Computed values

Rh₂LaSi₂ (space group I4/mmm, No. 139) | r²SCAN with the coupling to phonons | linear specific heat coefficient at the r2SCAN level 8.73 mJ/(mol K²)
Cu2MgSiTe3S (space group Cm) | HSE06 hybrid DFT | computed band gap 1.71 eV
AlFe₃Sc₂ (space group R3̄m, No. 166), (022̄1) surface plane | r2SCAN meta-GGA | surface formation energy 1.92 J m-2
sodium orthotellurate (space group P2₁/c, No. 14) | DD-r²SCANH with spin-orbit coupling | computed band gap 5.55 eV